Calculated properties

cubic ordered Ga$_{0.25}$Al$_{0.75}$N (space group P$\bar{4}$3m, No. 215) by DFT-r2SCAN (remark: signs depend on the cell's orientation) => second-order NLO tensor element d$_{14}$ 1.23 pm/V